ωB97X-D3(BJ) gives the transition state of the gas-phase oxidative addition Ir(acac)(CO)2 + SiH2Cl2 → Ir(SiH2Cl)(acac)Cl(CO)2 (singlet path; acac: acetylacetonate) a r(Si–Cl) for the bond being broken of 2.30 Å, a Mayer bond order of the breaking Si–Cl bond of 0.76, an Ir···Si separation in the nascent bond of 2.43 Å, a MBO(Ir···Si) for the bond being formed of 0.72, an Ir···Cl separation in the nascent bond of 2.71 Å and a MBO(Ir···Cl) for the bond being formed of 0.25.